DFT results

Compound & Symmetry & Functional & Result \\
\hline
pyrochlore Ir$_2$Gd$_2$O$_7$ & - & DFT (r2SCAN) & mass density 10 g/cc \\
Ba$_8$Sb$_5$S & #82 & r²SCAN+rVV10 & 3p-projected electron count per S site in the occupied bands 5.4; barycentre of the filled part of the S 3p band referenced to the Fermi energy -2.36 eV \\
Ti2VFe3 & P4/mmm & DFT (r2SCAN) & ΔE$_f$ -0.17 eV atom⁻¹ \\
CuB2O4 & I-42d & DFT (r2SCAN) & 300 K effective density of valence-band states N$_V$ 1.1e+20 per cm³; energy offset ΔE to the next same-spin valence band 0.09 eV; separation of the valence-band edges of the two spin channels 0.34 eV \\